Calculations on AlB5As6 [Amm2, #38] with PBE+D3 yield a mean atomic volume of 19.6 A^3/atom.
With GFN1-xTB (tight binding), we obtain for GeSi3 [Cmcm, #63] (+1.5% uniaxial strain along [001]) a mean atomic volume of 22.7 A^3/atom.
Calculations on LiMnF3 [R-3, #148] (-1% biaxial strain in the (11-20) plane) with GGA-PBEsol yield a mean atomic volume of 10.9 A^3/atom.
With PET-MAD-S 1.6 (machine-learned potential), we obtain for Ta2W3MoN6 [Amm2] (+3% uniaxial strain along [010]) a mean atomic volume of 10.5 A^3/atom.
With PBE+D3(BJ), we obtain for NbMo3Se8 [Imm2] a mean atomic volume of 20.0 A^3/atom.
Calculations on WNbCo6 [P4/mmm, #123] with GGA-PBEsol yield a mean atomic volume of 11.3 A^3/atom.
Calculations on SrCaAl2O6 [P4/mmm, #123] (+1.5% uniaxial strain along [001]) with GGA-PBE yield a mean atomic volume of 11.0 A^3/atom.
Calculations on SrPbTi2O6 [P4/mmm, #123] with GGA-PBE yield a mean atomic volume of 12.4 A^3/atom.